Calculated properties

HF-assisted hydrolysis of the Si–N bond in the silicon nitride cluster model Si(NH2)2F-NHSiH3 in aqueous solution (with 3 extra explicit water molecules and 1 M etchant, via an associative route) was studied in r²SCAN-D4/SMD//B3LYP-D4 (remark: this method missed its lab check), where its relative free energy ΔG of the adduct intermediate Int6 at 25 °C with the separated reactants taken as zero equals -64.4 kJ/mol, its Gibbs energy of the seventh transition state relative to the separated reactants (Si-N breaks, 25 °C) equals -52.7 kJ/mol and its Gibbs free energy of the product complex relative to the separated reactants at 25 °C equals -87.2 kJ/mol.

Within LC-ωPBE-D3(BJ)/SMD//B3LYP-D4, the aqueous cleavage of the Si-N bond of Si(NH2)2F-NHSiH3 (a cluster model of silicon nitride) by water (helped by H3PO4) (3 further explicit waters, etchant at 1 mol/L, associative path) (remark: this method missed its lab check) is found to have a relative free energy ΔG of the adduct intermediate Int6 at 25 °C with the separated reactants taken as zero of -46.4 kJ/mol, a Gibbs energy of the seventh transition state relative to the separated reactants (2 H transfers, 25 °C) of -41.5 kJ/mol, a Gibbs free energy of intermediate 7 (adduct) relative to the separated reactants at 25 °C of -86.7 kJ/mol, a Gibbs energy of the eighth transition state relative to the separated reactants (Si-N breaks, 25 °C) of -45.0 kJ/mol and a Gibbs free energy of the product complex relative to the separated reactants at 25 °C of -92.7 kJ/mol.